With LDA on r2SCAN+rVV10 geometries, we obtain for a shorted capacitor of polar (Pca21) ZrO2 (001) between Ti-ended TiN(111) electrodes (8 cation planes thick, rock-salt TiN strained to fit the film, abrupt single-domain model, polarization counted from cubic fluorite, with 1/2 O removed for each outermost cation at its top interface, at the top electrode) (remark: the same calculation in r2SCAN+rVV10 missed its lab check; a band edge is near the Fermi level in r2SCAN+rVV10, so carriers may spill into the film; electrons in the film probably pin an interface's barrier; includes any change in the interface's bonding) an electron barrier change ΔΦn upon polarization switching (away from the electrode minus toward it) of 0.43 eV.
With HSE06 ΔSCF on r2SCAN+rVV10 geometries, we obtain for a surface Ga atom (bonded to 3 As, and to N of the adsorbate; 0.2 Å below the adsorbate-free surface's top heavy atom; one of 2 alike) beside intact adsorbed Zr(NMe2)4 on bare GaAs(110) (coverage 0.74 per nm²) (remark: its lab check passed, but had no case like this; its calibration, in a metal, may not carry over) a Ga 2p3/2 core-level binding energy (CLBE, from the surface's pre-adsorption vacuum level, aligned to one measured peak) of 1121.84 eV.
Calculations on a lone Pt adatom at a square-microfaceted A step on Ru(0001) with transition-state theory on RPBE with PBEsol's prefactor (remark: the same calculation in r2SCAN+rVV10 missed its lab check on barriers; the prefactor is assumed, and may be tenfold off) yield a Γex per path for step descent at 25 °C of 0.25 s⁻¹, a Γex per path for step descent at 100 °C of 97 s⁻¹, a Γex per path for step descent at 250 °C of 88000 s⁻¹ and a Γex per path for step descent at 400 °C of 3.9e+06 s⁻¹.
With optB88-vdW on rev-vdW-DF2 geometries, we obtain for an ordered monolayer of the silanetriol C6H7F9O3Si (O-H* + R-Si(OH)3 → O-Si(OH)2R* + H2O, R = 1H,1H,2H,2H-perfluorohexyl) on surface-hydroxylated alpha-Al₂O₃(0001) with bridged OH groups at an areal density of 15.3 nm⁻² (packing density 3.41 molecules/nm², 2 per supercell) (remark: not checked against measurements; the silanes aren't cross-linked) a reaction energy per molecule relative to the uncoated surface and gas-phase molecules (negative = favorable) of -1.17 eV.
Calculations on an unsupported (110) slab of rutile GeO₂ (space group P42/mnm) containing 6 cation layers (1 Si (on Ge) per 36 Å² 2×1 cell, clean faces, dopants at the film centre) with r2SCAN+rVV10 (remark: not checked against measurements) yield a solution energy (taking up α-cristobalite and giving off rutile GeO2) of 0.538 eV per Si and an unsigned change in vacuum-level step relative to the undoped film of 0.05 eV.
Calculations on wurtzite ZnS with Ca on 4.17% of the cation sites (stress-free, one quasi-random Zn46Ca2S48 cell, single domain) with LDA (remark: not checked against measurements) yield a piezo coefficient d33 of 3.9 pm/V, a piezo coefficient d31 of -2.1 pm/V, a piezo coefficient d15 of -4.7 pm/V and a d33,f piezo coefficient of a clamped thin film (c-axis direction) of 2.24 pm/V.
With r2SCAN on r2SCAN+rVV10 geometries, we obtain for an O atom (in C4H12NOSi; bonded to H and Si; accepting an H bond from O, donating an H bond to O) of the adsorbed product of the step O-SiH2(NHtBu)* + OH → O-SiH(NHtBu)(OH)* + H (earlier: SiH2(NHtBu)2 binds at O-H and loses NHtBu as tBuNH2) on silanol-terminated SiO₂ (α-cristobalite, (101) face) with 4.9 single ≡Si–OH sites per nm² (0.61 nm⁻² coverage) (remark: the product may have lower forms) a Bader charge on O in the ground state of -1.49 e, a Q_Bader of O (final state, incl. core-hole charge) of -0.86 e and a gain in QTAIM electron population of the adsorbate due to the core hole (exaggerates the charge transfer) of 0.13.
With r2SCAN on HSE06 geometries, we obtain for P_{N}–Nᵢ in wurtzite GaN [P6₃mc, hexagonal] (charge 0, spin 1/2, about Cs symmetry, nucleus: Ga with 4 N at 1.90 to 1.94 Å and 1 P at 2.67 Å, 2.67 Å from the atom with the most spin, mean of 2 alike) a CQ(⁶⁹Ga) of 34.0 MHz and an integrated spin magnetization in the atom's Voronoi volume of 0.010 electrons.
With TASK on r2SCAN geometries, we obtain for BP (F-43m) with 3.12% of the B atoms replaced by Cd (1.3×10²¹ cm⁻³) (periodic dopants in charge state q = 0, undoped lattice parameters from r2SCAN, w/o SOC) (remark: not checked against measurements; its carriers are neither clearly free nor bound) an energy of the lowest split conduction-band-edge level in the doped crystal relative to the undoped edge of 0.070 eV, a spectral weight of the lowest level of the split conduction band edge of 82 %, an energy shift on doping of the second-lowest component of the split conduction band minimum of 0.220 eV and a spectral weight (split conduction band edge, 2nd-lowest level) of 11 %.
Calculations on the band of the bend of OH bonded to Ga and In (mixed with the antisymmetric W-F stretch of F bonded to W; the 4th highest in wavenumber of 4 such; one mode per cell) at the reacting site before the step O-H* + O-WF5* → (O)2WF4* + HF (earlier: WF6 binds at O-H and loses F as HF) on a-InGaZnO₄ with 6.9 surface OH sites per nm² (cell area 1.2 nm²) with r2SCAN+rVV10 (remark: one small patch, and a learned potential made the glass) yield a weight of the assigned motion in the band of 37 %.
With G0W0@ωB97X-D3(BJ)//ωB97X-D3(BJ), we obtain for gaseous TeI4 (name: tellurium tetraiodide) (remark: not checked against measurements) an EB of occupied level 14 (numbered from the HOMO, degenerate levels grouped) of 24.0 eV.
With r2SCAN on HSE06 geometries, we obtain for Sb_{Ge}–Va_{Ge} in diamond-cubic Ge [Fd-3m, cubic] (at the measured lattice, charge -1, spin 1, about C3v symmetry, nucleus: Ge with 3 Ge at 2.48 to 2.50 Å, with the most spin, mean of 3 alike) (remark: the ground state is unsure; probably depends on the cell's size; the isotropic part lacks core polarization) an isotropic component of the germanium-73 hyperfine tensor of -74.6 MHz and a ⁷³Ge axial hyperfine parameter b (defined by A∥ = a + 2b) of -4.51 MHz.